ScTiFe2 in P4/mmm by PET-OMat-S (machine-learned potential) (remark: without LO-TO splitting) -> highest phonon wavenumber at q = 0 (without LO–TO splitting) 315 cm⁻¹
rutile-type palladium difluoride by SevenNet-0 (machine-learned potential) (remark: without LO-TO splitting) -> highest phonon wavenumber at q = 0 (without LO–TO splitting) 310 cm⁻¹
MgNbOsAl in F-43m by PET-OMat-S (machine-learned potential) (remark: without LO-TO splitting) -> highest phonon wavenumber at q = 0 (without LO–TO splitting) 349 cm⁻¹
C6H22Br4N2Sn in P-1, pressure: 1 GPa by PET-MAD-S 1.6+D3(BJ) (machine-learned potential) (remark: without LO-TO splitting) -> highest phonon wavenumber at q = 0 (without LO–TO splitting) 3191 cm⁻¹